Simulation summary

According to DFT-PBEsol, the (110) surface of W (space group Im-3m) (11.2 Å film) has a N(E) within ~0.2 eV of EF of 0.670 states/eV per atom. According to DFT (LDA), YCI (space group C2/m) has a N(E) within ~0.2 eV of EF of 0.272 states/eV per atom.